HSE06 on r2SCAN+rVV10 geometries gives a free-standing (011) film of 8 cation layers cut from polar orthorhombic (Pca21) Hf0.5Zr0.5O2 (polar axis c, Hf and Zr in alternate planes, in-plane lattice relaxed, with areas as cut, bare, faces named by its polarization as cut) (remark: not checked against measurements; the film left that phase as it relaxed, and what it became depends on the search) a surface excess energy per unit area relative to the parent crystal, averaged over both sides of 0.910 J m⁻², an E$_{rel}$ (reference: bulk monoclinic P21/c) of 332.5 meV per cation and a vacuum level on the side the polarization points toward minus that on the opposite side of 0.00 eV.
PBEsol on r2SCAN+rVV10 geometries gives a t-ZrO$_2$ (001) slab in vacuum (P42/nmc, 6 cation layers) (indexing cell 3.6 Å × 3.6 Å × 5.2 Å, HCl uptake of 1 per 26 Å² per side) (remark: not checked against measurements; the film left that phase as it relaxed, and what it became depends on the search) a surface excess energy per unit area relative to the parent crystal and gaseous HCl at 0 K, averaged over both sides of 0.240 J m⁻², a total energy referenced to the bulk monoclinic (P21/c) crystal and isolated HCl molecules at T = 0 K of 143.1 meV per cation and an integral adsorption energy per HCl, starting from the uncovered film (negative for exothermic uptake) of -1.797 eV.
one-shot HSE06 on r2SCAN+rVV10 orbitals and geometries gives a free-standing rhombohedral (R3) HfO$_2$(111) slab with 5 cation layers (indexed on a 5.1 × 5.1 × 5.1 Å cell, at -1.5% biaxial strain, bare, faces named by its polarization as cut) (remark: not checked against measurements; the film left that phase as it relaxed, and what it became depends on the search) a slab excess energy over the equally strained bulk, divided by the combined area of both faces of 0.816 J m⁻² and an energy with respect to strain-free monoclinic bulk (P21/c) of 451.7 meV per cation.